DFT results

Within HSE06, a substitutional O impurity (As or P site) at the In$_{0.5}$Ga$_{0.5}$P/GaAs(001) interface (1.56×10¹⁴ cm⁻²) is found to have an interfacial segregation energy relative to bulk GaAs of -0.50 eV, an interfacial segregation energy relative to bulk In$_{0.5}$Ga$_{0.5}$P of -0.02 eV and a partition energy in In$_{0.5}$Ga$_{0.5}$P relative to GaAs of -0.48 eV.
Within r2SCAN+rVV10 with HSE06 band edges, RbDyO$_2$ (0001)/SrS$_2$ (112) (remark: 4f levels left out) is found to have a valence band offset (RbDyO$_2$ relative to SrS$_2$) of 1.28 eV and a conduction band offset (RbDyO$_2$ relative to SrS$_2$) of 3.94 eV.
a Lu/CdS (0001) Schottky junction was studied in r2SCAN, where its interfacial energy σ equals -4.39 J/m².
Within r2SCAN+rVV10 with HSE06 band edges, monolayer MoSi$_2$N$_4$ stacked on monolayer GeSe is found to have a conduction band offset (MoSi$_2$N$_4$ relative to GeSe) of -0.469 eV.
Within dielectric-dependent PBE0, an a-P$_2$O$_5$ gate dielectric on Si (remark: a learned potential made the glass; this method failed its lab check) is found to have a computed electronic band gap of the insulating layer of 8.908 eV.
PrBr$_3$ (10-10) grown on RbSmS$_2$ (10-14) was studied in r2SCAN+rVV10, where its work per unit area to separate the interface into two free surfaces equals 0.33 J/m², its shortest film–substrate distance equals 2.86 Å and its dipole potential step across the interface equals 1.27 eV.
Within r2SCAN, amorphous Ti0.6Ge0.4O2 on GaN (remark: a learned potential made the glass) is found to have a density of the insulating layer of 3.232 g/cm^3 and an optical dielectric constant of the insulator of 3.393.
Within r2SCAN+rVV10, BaMgF$_4$ (010) grown on AlInP$_2$ (100) [zincblende (110)] is found to have a work per unit area to separate the interface into two free surfaces of 0.93 J/m², a shortest film–substrate distance of 1.89 Å and a dipole potential step across the interface of -1.82 eV.